| compound | system | functional | remark | result |
|---|---|---|---|---|
| amorphous In-Ga oxide (In:Ga = 1:5) | Ga atom (bonded to 5 O; 3.73 Å from the defect) at an O vacancy holding one H (charge -1; as H on metal; the missing O was bonded to 3 Ga; nearest metals Ga at 1.8 Å, Ga at 1.8 Å, Ga at 2.0 Å, Ga at 3.3 Å and Ga at 3.6 Å) | HSE06 on r2SCAN geometries | such values missed their lab check; a learned potential made the glass; metals trap two of the electrons, and in HSE06 such forms are almost never as stable as charge +1 | quadrupole coupling C_Q of ⁷¹Ga 17.4 MHz |
| amorphous In-Ga oxide (In:Ga = 1:2) | Ga atom (bonded to 4 O; 3.99 Å from the defect) at interstitial H (charge -1; as a hydroxyl; nearest metals Ga at 2.4 Å, In at 2.6 Å, Ga at 2.7 Å, Ga at 2.8 Å and Ga at 3.1 Å) | HSE06 on r2SCAN geometries | such values missed their lab check; a learned potential made the glass; metals trap two of the electrons, and in HSE06 such forms are almost never as stable as charge +1; includes a lasting rearrangement of the glass | quadrupole coupling C_Q of ⁷¹Ga 23.6 MHz |
| amorphous In-Ga oxide (In:Ga = 1:1) | Ga atom (bonded to 4 O at 1.81 to 1.88 Å) (the lower in coupling of 2 such), defect-free, quenched sample 7 | LAK on r2SCAN geometries | such values missed their lab check; a learned potential made the glass | quadrupole coupling C_Q of ⁷¹Ga 15.7 MHz |
| non-crystalline In–Ga–Zn oxide with [In]:[Ga]:[Zn] = 1:4:1 | Ga atom (neighbours O at 1.80, 1.83, 1.88 and 1.96 Å; nearest metal Ga at 3.09 Å; 3.34 Å from the defect) at an O vacancy (charge +2; the missing O was bonded to 3 Ga; nearest metals Ga at 2.4 Å, Ga at 2.8 Å, Ga at 2.9 Å, Ga at 3.2 Å and Ga at 3.3 Å) | HSE06 on r2SCAN geometries | such values missed their lab check; a learned potential made the glass; includes a lasting rearrangement of the glass | quadrupole coupling C_Q of ⁷¹Ga 29.2 MHz; field-gradient asymmetry η 0.08 |
| non-crystalline In–Ga–Zn oxide with [In]:[Ga]:[Zn] = 2:3:1 | Ga atom (bonded to 4 O; 3.14 Å from the defect) at an O vacancy holding one H (charge +1; as H on metal; the missing O was bonded to 3 In; nearest metals In at 2.0 Å, In at 2.1 Å, In at 2.4 Å, Ga at 3.1 Å and Zn at 3.3 Å) | LAK on r2SCAN geometries | such values missed their lab check; a learned potential made the glass | quadrupole coupling C_Q of ⁷¹Ga -15.0 MHz |
| amorphous In-Ga-Zn oxide (In:Ga:Zn = 3:2:1) | Ga atom (bonded to 4 O and 1 H; to 4 O without the defect; 1.78 Å from the defect) at an O vacancy holding two H (charge +2; as one H on metal and a hydroxyl; the missing O was bonded to 1 In, 1 Ga and 1 Zn; nearest metals Zn at 1.9 Å, Ga at 1.9 Å, In at 2.3 Å, Ga at 3.3 Å and In at 3.7 Å) | DFT-r2SCAN | such values missed their lab check; a learned potential made the glass | quadrupole coupling C_Q of ⁷¹Ga 17.0 MHz; field-gradient asymmetry η 0.28 |
| amorphous Ga-Zn oxide (Ga:Zn = 2:1) | Ga atom (neighbours O at 1.90, 1.91, 1.98 and 1.98 Å; H at 1.59 Å; nearest metal Ga at 2.89 Å; 1.59 Å from the defect) at interstitial H (charge -1; as H on metal; nearest metals Ga at 1.6 Å, Ga at 2.5 Å, Zn at 2.6 Å, Ga at 2.9 Å and Ga at 3.1 Å) | DFT-r2SCAN | such values missed their lab check; a learned potential made the glass; usually not the lowest form at this charge | quadrupole coupling C_Q of ⁷¹Ga -21.8 MHz; field-gradient asymmetry η 0.61 |
| glassy InGaZnO₄ | Ga atom (bonded to 4 O; 3.18 Å from the defect) at an O vacancy (charge +2; the missing O was bonded to 3 In; nearest metals In at 2.1 Å, In at 2.2 Å, In at 2.4 Å, Ga at 3.2 Å and In at 3.3 Å) | HSE06 on r2SCAN geometries | such values missed their lab check; a learned potential made the glass; the sign means little, as η is near 1 | quadrupole coupling C_Q of ⁷¹Ga -15.2 MHz |
| glassy Ga₂O₃ | Ga atom (bonded to 5 O; 3.11 Å from the defect) at an O vacancy holding one H (charge +1; as H on metal; the missing O was bonded to 3 Ga; nearest metals Ga at 1.6 Å, Ga at 2.8 Å, Ga at 3.0 Å, Ga at 3.1 Å and Ga at 3.3 Å) | LAK on r2SCAN geometries | such values missed their lab check; a learned potential made the glass | quadrupole coupling C_Q of ⁷¹Ga -16.8 MHz |
| amorphous gallium-zinc oxide (5:1 Ga:Zn) | Ga atom (with a share of the trapped electrons; neighbours O at 1.92, 1.95, 2.00 and 2.01 Å; nearest metal Ga at 2.53 Å; 1.65 Å from the defect) at an O vacancy (charge 0; the missing O was bonded to 3 Ga; nearest metals Ga at 1.5 Å, Ga at 1.6 Å, Ga at 2.3 Å, Ga at 3.4 Å and Ga at 3.4 Å) | DFT-r2SCAN | such values missed their lab check; a learned potential made the glass | quadrupole coupling C_Q of ⁷¹Ga -17.4 MHz; field-gradient asymmetry η 0.47 |
| amorphous Ga-Zn oxide (Ga:Zn = 1:1) | Ga atom (bonded to 4 O; 3.52 Å from the defect) at interstitial H (charge -1; as H on metal; nearest metals Zn at 1.6 Å, Zn at 1.7 Å, Ga at 2.8 Å, Ga at 3.3 Å and Zn at 3.4 Å) | LAK on r2SCAN geometries | such values missed their lab check; a learned potential made the glass; usually not the lowest form at this charge; includes a lasting rearrangement of the glass | quadrupole coupling C_Q of ⁷¹Ga 19.5 MHz |